First-principles data

La2SnS5 (Pbam) / r2SCAN+rVV10 / mean electron mass 0.21 electron masses
TlFeSe2 (I-4m2) / r²SCAN / mean electron mass 1.82 electron masses
Cu2ZnSnSe3S (P1) / r²SCAN / mean electron mass 0.08 electron masses
rhombohedral NiMnIn2O6 (R3) / r2SCAN+U / mean electron mass 1.41 electron masses
Li2Zn4O5 (I-4) / r²SCAN / mean electron mass 0.32 electron masses
triclinic PdPtCl6 (P-1) / r2SCAN+rVV10 / mean electron mass 1.78 electron masses
rhombohedral CsK2Au3Bi2 (R-3m) / r2SCAN+rVV10 / mean electron mass 0.21 electron masses
trigonal KLiZnS2 (P3m1) / r²SCAN / mean electron mass 0.27 electron masses
tetragonal Li2SnSiS4 (I-42m) / r2SCAN+rVV10 / mean electron mass 0.41 electron masses
monoclinic CuAuCl2 (C2/c) / r²SCAN / mean electron mass 0.26 electron masses
tetragonal barium peroxide / r²SCAN / mean electron mass 0.57 electron masses
NaTaO3 (R-3c) / r2SCAN+rVV10 / mean electron mass 0.53 electron masses
orthorhombic Cu2ZrSeS2 (Pmma) / r²SCAN / mean electron mass 0.47 electron masses
orthorhombic PbSnI4 (Pmm2) / r²SCAN / mean electron mass 0.24 electron masses
rhombohedral InGaS3 (R3m) / r2SCAN+rVV10 / mean electron mass 0.20 electron masses
orthorhombic germanium selenide / r²SCAN / mean electron mass 0.23 electron masses